Calculated properties

crystal  case  functional  remark  result
wurtzite AlN with Lu on 33.3% of the cation sites  (0001) film at 0% biaxial strain, one quasi-random Al32Lu16N48 cell  r2SCAN  not checked against measurements  lattice constant a 3.316 Å; lattice constant c 5.125 Å
(CH3)3CNH adsorbed on the Hf/N termination of HfN(100)  -  rev-vdW-DF2  the program warned about an electronic state  shortest bond from adsorbate N to surface Hf 2.09 Å; C-C bond length within the adsorbate 1.54 Å; C-N bond length within the adsorbate 1.46 Å